DFT results

[RPBE] C dangling bond back-bonded to three Si atoms near the interface of SiO2 on the polar faces of 4H-SiC (model 2), 0.8 Å into the 4H-SiC from interface 2, the C face, (000-1), of 4H-SiC against SiO2, total charge 0, reaction: C• + H2 → C-H + H (remark: one path at one site in one model; no saddle lies above both ends; the same calculation in HSE06 missed its lab check): TS energy referenced to the separated reactants, neutral dangling bond and gas-phase H2 = 1.32 eV